Calculations on BaAgCl6 [R-3m, No. 166] with HSE06 (remark: doubtful: it includes the strain energy of another functional's geometry) yield a formation energy per atom of -0.94 eV/atom.

Calculations on LuVN2 [P6_3/mmc, No. 194] with PET-OMAD-S (machine-learned potential) yield a formation energy per atom of -1.44 eV/atom.

Calculations on C7H5NO5 [P-1, No. 2] with LDA (remark: doubtful: it includes the strain energy of another functional's geometry) yield a formation energy per atom of -0.56 eV/atom.

With r2SCAN, we obtain for Be2Zn2TeS3 [Cm] a formation energy per atom of -0.81 eV/atom.

Calculations on Ga5Al3Bi8 [Amm2] with BLYP (remark: doubtful: it includes the strain energy of another functional's geometry) yield a formation energy per atom of -0.07 eV/atom.

With optB88-vdW, we obtain for Ru4Ga [I4/m] (remark: doubtful: it includes the strain energy of another functional's geometry) a formation energy per atom of 0.05 eV/atom.

Calculations on Fe2NiRhGe8 [Immm, No. 71] with SevenNet-l3i5 (machine-learned potential) yield a formation energy per atom of -0.09 eV/atom.

Calculations on RuNiPtAl [F-43m, No. 216] with SOGGA yield a formation energy per atom of -0.19 eV/atom.

Calculations on Hf3Ga2 [P4/mbm, No. 127] with LDA yield a formation energy per atom of -0.50 eV/atom.

Calculations on ordered MgGeP1.5As0.5 [Amm2, No. 38] (P1 order with 50% unlike pairs) with SOGGA (remark: doubtful: it includes the strain energy of another functional's geometry) yield a formation energy per atom of -0.11 eV/atom.

Calculations on NbReSTe3 [P3m1, No. 156] with HSE06 (remark: doubtful: it includes the strain energy of another functional's geometry) yield a formation energy per atom of -0.23 eV/atom.

Calculations on LaPt2Zn3 [P6/mmm] with PBEsol yield a formation energy per atom of -0.70 eV/atom.

Calculations on Pb4GeSi7 [P3m1] with PBEsol yield a formation energy per atom of 0.33 eV/atom.

Calculations on C14H14PtO16 [P-1, No. 2] with HSE06 (remark: doubtful: it includes the strain energy of another functional's geometry) yield a formation energy per atom of -0.71 eV/atom.

With PBEsol, we obtain for RuNiAl [Cmcm] a formation energy per atom of -0.25 eV/atom.

Calculations on Ca2GeO4 [P2_1/c, No. 14] with SevenNet-0 (machine-learned potential) yield a formation energy per atom of -2.58 eV/atom.